Simulation summary

Within HSE06 (partly with r2SCAN force constants) + T-matrix and Boltzmann transport, Ca on Si's site in beta-Si3N4 (space group P63/m) (charge -2, no free-carrier scattering, averaged over directions) (remark: the same calculation in r2SCAN missed its lab check on dopants that give free carriers; the defect's scattering is probably a little low; this method makes the pure crystal's conductivity far too high) is found to have a phononic thermal conductivity at 300 K with 1 × 10¹⁷ defects per cubic centimeter of 203 W/(m K), a κ_lat(300 K) at a defect concentration of 1×10¹⁸ cm⁻³ of 193 W/(m K), a kL (300 K, defect conc. 1e19 cm⁻³) of 139 W/(m K) and a κL at 300 K with 1 × 10²⁰ defects/cm³ of 56.6 W/(m K).
Within GGA-PBEsol, a random distribution of Zr on the Si sublattice of orthorhombic ZrSi (space group Cmcm) (Si-site fraction 12%, overall site fraction 6.2/100) is found to have a typical nearest-neighbor distance d(Si–Si) of 2.45 Å, a typical distance d(Si–Zr) to the closest Zr atom of 2.70 Å and a typical nearest-neighbor distance d(Zr–Zr) of 3.00 Å.